DFT results

At the r2SCAN level, ZrSn2S6 (space group P21/m) shows a high-frequency relative permittivity of 6.64, a min. optical phonon freq. of 25 1/cm, a max. Gamma-point phonon frequency (incl. LO/TO splitting) of 354 1/cm, a largest principal refractive index of 2.81 and a largest principal component of the Born dynamical charge on zirconium of 6.95 e.
At the r2SCAN level, NaTaSe$_2$ (space group P6$_3$/mmc, hexagonal) shows a heat of formation of -1.10 eV/atom.
According to r²SCAN, of the electrons alone, at long wavelengths, Na$_2$SO$_4$ (space group C2, monoclinic) has a refractive index of 1.452 and a Δn of 0.014. Experiment gives Na2SO4 (Fddd) a refractive index of 1.48 (at 589 nm, single value). Experiment gives Na2SO4 (thenardite, Fddd) a size of the birefringence of 0.013.
At the r2SCAN level, YInO$_3$ (space group R3c, rhombohedral) shows a total (electronic + ionic) dielectric constant of 13.5. When YInO3 (hexagonal, P63cm) is measured, the static permittivity is 10 (298 K, impedance analysis).